compound  space group  case  method  remark  result  lab value
gaseous IF3⁺  -  doublet, cation of: iodine trifluoride  ωB97X-D3(BJ)  -  charge on the I atom from Hirshfeld population analysis (HPA) 1.21 e; least positive fluorine partial atomic charge (Hirshfeld) -0.09 e; Hirshfeld charge of the most positive fluorine atom -0.03 e; Hirshfeld ρ$_s$(I) 0.66; lowest spin population on an individual fluorine atom from Hirshfeld analysis 0.06; most positive spin population of an individual fluorine atom from Hirshfeld analysis 0.14  -
diamond cubic Si  Fd-3m  interstitial Zr, net spin 2 μB at charge +2 and 3 μB at charge +1  HISS  the spin is unsure; this method missed its lab check  (2+/+) CTL above the VBM 0.45 eV; (2+/+) CTL below the CBM 0.96 eV  Si (Fd-3m): defect level above the valence band 0.32 eV (single crystal, for Zr, double donor, interstitial Zr, DLTS), defect level above the valence band 0.32 eV (single crystal, for Zr, double donor, interstitial, DLTS)
non-crystalline In–Ga–Zn oxide with [In]:[Ga]:[Zn] = 2:2:1  -  O atom (bonded to 1 In and 3 Ga at 1.86 to 2.61 Å), pristine, quenched model 6  HSE06 on r2SCAN geometries  such values missed their lab check; a learned potential made the glass  ¹⁷O quadrupole coupling constant (C_Q) 4.73 MHz  -
two-atom system of uncharged Rh and W in free space  -  lowest state found, referenced to the free atoms  scalar-relativistic ωB97M-V  not checked against measurements  interatomic potential at 0.9 Å 381.3 eV; interatomic potential at 1 Å 226.7 eV  -
Ta(NH)I$_2$* + H* → Ta(NH)I* + HI* on the N-terminated ε-TaN(10-11) surface  -  -  harmonic transition-state theory on rev-vdW-DF2  this method missed its lab check on barriers; no saddle, and the path may rise further  log10 of the forward rate constant in s⁻¹ at 200 °C, per site at unit coverages -16.2; log10 of the forward rate constant in s⁻¹ at 300 °C, per site at unit coverages -11.2; log10 of the forward rate constant in s⁻¹ at 400 °C, per site at unit coverages -7.7; log₁₀(k_−1/s⁻¹), reverse step, per site with θ = 1 for each reacting adsorbate, T = 300 °C 9.3  -
gallium(III) arsenide  -  As–vacancy complex (As$_\text{Ga}$–V$_\text{Ga}$), lowest formation energy configuration for each q  DD-r2SCAN  -  lowest principal value of the defect elastic dipole, q = -1, Fermi energy at the valence-band maximum (expansion positive) -7.2 eV; intermediate principal value of the elastic dipole tensor (positive = expansive) for charge state -1, Fermi level at the VBM -6.2 eV; elastic dipole tensor, max. principal value (q = -1, E$_F$ at VBM, > 0 for expansion) -5.2 eV  -
non-crystalline In–Ga–Zn oxide with [In]:[Ga]:[Zn] = 1:2:1  -  Ga atom (bonded to 4 O; 2.34 Å from the defect) at interstitial H (charge -1; as a hydroxyl; nearest metals Ga at 2.3 Å, Zn at 2.3 Å, In at 2.6 Å, Ga at 2.8 Å and Ga at 3.0 Å)  LAK on r2SCAN geometries  such values missed their lab check; a learned potential made the glass; it may ionize in a larger cell; metals trap two of the electrons, and in HSE06 such forms are almost never as stable as charge +1  ⁷¹Ga C_Q -15.8 MHz  -
the reaction SiCl3CH3* → CH3* + SiCl3* on Si-terminated C49-TiSi2(021) (axes a < c < b)  -  -  harmonic transition-state theory on optB88-vdW//rev-vdW-DF2  the same calculation in rev-vdW-DF2 missed its lab check on barriers  log10(k$_f$/s⁻¹) at 200 °C -6.8; log10(k$_f$/s⁻¹) at 300 °C -3.5; log10(k$_f$/s⁻¹) at 400 °C -1.2; log₁₀(k_−1/s⁻¹), reverse step, per site with θ = 1 for each reacting adsorbate, T = 300 °C -8.6; log10 of the reaction probability per gas-surface collision at 300 °C -15.6  -
(111) SrTiO$_3$/LaAlO$_3$ perovskite SL  -  3 and 1 cation planes in turn, stress-free, space group P1, pseudocubic axes a ≤ b ≤ c, single domain at 0 K and fixed strain  LDA  the same calculation in r2SCAN+rVV10 missed its lab check; a very soft mode makes the permittivity uncertain normal to the layers; the cell is polar, so this may be a frozen ferroelectric's response; omits the quantum motion that keeps real SrTiO3 non-polar  smallest principal component of the static permittivity tensor 54.9; intermediate principal static dielectric constant 58.2; max. principal static k-value 72.2  -
near-interface oxygen vacancy in a-SiO$_2$/a-InGaZnO$_4$  -  a-SiO$_2$ side of interface 1, d = 0.3 Å  TASK  one site in one model; a nearby site is lower; a lower state of another sort isn't counted; the same calculation in HSE06 missed its lab check  thermodynamic charge-state transition energy (+2/0) measured from the valence band top of amorphous InGaZnO$_4$ 1.91 eV  -
a-Ga$_2$O$_3$  -  O atom (bonded to 4 Ga; 3.21 Å from the defect) at interstitial H (charge -1; as a hydroxyl; nearest metals Ga at 2.0 Å, Ga at 2.5 Å, Ga at 2.5 Å, Ga at 3.1 Å and Ga at 3.7 Å)  r2SCAN  not checked against measurements; a learned potential made the glass; metals trap two of the electrons, and in HSE06 such forms are almost never as stable as charge +1; without the cell's charged background, about 0.2 eV higher per unit of positive charge; with the core hole its sign may differ  initial-state ΔBE(O 1s) vs. the O mean in the defect-free film 0.47 eV; initial-state ΔBE(O 1s) vs. the same atom without the defect 0.10 eV  -
3C-silicon carbide  -  C-site Sn (Sn$_\text{C}$)  r2SCAN with HSE06 band edges  an unsure finite-size correction  (3+/2+) CTL above the VBM 0.32 eV; (3+/2+) CTL below the CBM 1.91 eV  -
non-crystalline In–Ga–Zn oxide with [In]:[Ga]:[Zn] = 1:3:6  -  O atom (bonded to 3 Ga and 1 Zn; 3.14 Å from the defect) at an O vacancy holding one H (charge +1; as H on metal; the missing O was bonded to 1 Ga and 3 Zn; nearest metals Zn at 1.8 Å, Zn at 1.9 Å, Zn at 2.3 Å, Ga at 2.8 Å and Zn at 3.3 Å)  LAK on r2SCAN geometries  such values missed their lab check; a learned potential made the glass  ¹⁷O quadrupole coupling constant (C_Q) 1.56 MHz  -
gaseous CrO2Br2  -  name: dibromodioxochromium  CCSD(T)//ωB97X-D3(BJ)  not checked against measurements; spin-contaminated  first vertical ionization energy 11.27 eV  -
AlMe3 adsorbed on α-cristobalite SiO2(101) with 4.9 F per nm²  -  coverage 0.61 per nm², intact  r2SCAN+rVV10  -  shortest Al-F bond length between adsorbate and surface 2.23 Å; largest change in Al–C bond distance upon adsorption 0.014 Å  -
two-atom system of uncharged Ne and Br in free space  -  lowest electronic state found, unrestricted calculation  scalar-relativistic r2SCAN  -  net unpaired electron count at an internuclear distance of 0.15 Å 3; net unpaired electron count at an internuclear distance of 0.2 Å 3; net unpaired electron count at an internuclear distance of 0.25 Å 1; net unpaired electron count at an internuclear distance of 0.3 Å 1; net unpaired electron count at an internuclear distance of 0.35 Å 1; net unpaired electron count at an internuclear distance of 0.4 Å 1  -
clean (111) facet of Pt  -  reaction MoO2Br2 → MoO2Br* + Br*, 1.07 nm² supercell  r2SCAN+rVV10  this method missed its lab check on barriers; its electronic state is in doubt; the adsorbed molecule has a nearly broken bond  E$_a$ from the adsorbed state 0.92 eV  -
hydroxylated (-111) surface of monoclinic ZrO$_2$, with 4.5 bridging OH groups per nm²  -  reaction O-H* + MoCp2H2 → O-MoH(C5H5)2* + H2 (MoCp2H2 = bis(cyclopentadienyl)dihydridomolybdenum), 1.33 nm² supercell  r2SCAN+rVV10  -  product-state length of the newly formed Mo–O bond 2.09 Å  -
OSG network (SiCOH) of composition Si$_{27}$C$_{18}$O$_{45}$H$_{54}$ with 1.5 silicon atoms per CH3 group  -  reaction Si-CH3 + HCl → Si-Cl + CH4 of one molecule with one Si-CH3 bond, for one 1.84 Å Si–C bond selected for low transition-state energy, attacked Si coordinated by 3 O and 1 C, leaving C by 3 H and 1 Si, at 109°, 112° and 112° to the breaking bond  r2SCAN+rVV10  barely checked against measurements; the glass is a bond-switching model; probably about 0.2 eV too low, to judge by coupled cluster on molecules  TS energy (relative to the isolated molecule and bare glass) 1.27 eV; activation energy relative to the molecule's lowest-energy state next to the bond 1.64 eV  -
the gas-phase reaction SiH3OCH(CH3)2 → CH3C(CH3)O + SiH4  -  -  transition-state theory on ωB97M(2)//PBE0-D3(BJ) with Lindemann falloff  the same calculation in ωB97M-V missed its lab check on main-group rates  log10(k$_{uni}$/s⁻¹) at 300 °C, 100 Pa N$_2$ buffer gas -13.5  -
gas-phase reaction NbF5(NCMe) → NbF5 + MeCN  -  NCMe: acetonitrile  r2SCAN-D4//PBE0-D3(BJ)  not checked against measurements  bond strength as the dissociation enthalpy at T = 298 K 78.9 kJ/mol  -
[Zr(CH$_3$O$_3$S)(OH)$_3$(H$_2$O)$_2$] species in an aqueous medium  -  distorted octahedral, singlet, ligand bound by 1 sulfuryl O; ligand, in any protonation state: methanesulfonate  B3LYP-D4/C-PCM with no outer waters  -  length of the O–H bond to the most positive H atom 0.971 Å; zero-point vibrational energy (ZPVE) 358.1 kJ/mol; coordination number of Zr 6  -
amorphous InGaZnO$_4$ cooled from the melt at 3 K/ps  -  O atom (bonded to 2 Ga and 1 Zn; 3.36 Å from the defect) at interstitial H (charge -1; as H on metal; nearest metals Zn at 1.8 Å, In at 2.0 Å, Zn at 2.1 Å, Ga at 3.1 Å and Ga at 3.4 Å)  LAK on r2SCAN geometries  such values missed their lab check; a learned potential made the glass; usually not the lowest form at this charge; includes a lasting rearrangement of the glass  ¹⁷O quadrupole coupling constant (C_Q) 4.42 MHz  -
Ge dangling-bond site (backing atoms Ge, Ge, O) with incorporated hydrogen in the vicinity of the interface of HfO$_2$ with (001)-oriented Ge  -  depth 0.3 Å in the Ge, lower (001) face against HfO$_2$, interface 2  HSE06  one site in one model; a lower structure may be missing; not checked against measurements  binding energy (positive = bound) relative to interstitial H located 5.3 Å into the Ge, with the Fermi level at the Ge valence band maximum 1.81 eV; binding energy relative to interstitial H at a depth of 5.3 Å in the Ge (positive if bound) with the Fermi level at Ge midgap 1.84 eV; E$_b$ (relative to H_i at 5.3 Å depth in Ge, E$_F$ = E$_C$ of Ge, positive if bound) 1.37 eV  -